DFT results

- SiO2 (C2/c): DFT-PBEsol unit-cell edge length a 8.933 Å, unit-cell parameter b 4.962 Å, lattice constant c 8.864 Å, ρ 2.192 g/cm³, nearest-neighbor distance averaged over all atoms 1.615 Å, conventional-cell β 112.1 degrees; vs observed: SiO2 (hexagonal): density = 2650 kg/m³ (298 K)
- Ba2ZrSnO6 (P4/mmm, #123), +2.4% biaxial strain in the (001) plane: rigid-ion Morse (force field) strain-induced change in total energy 17.14 meV/atom, mean biaxial stress (tension positive) 7.488 GPa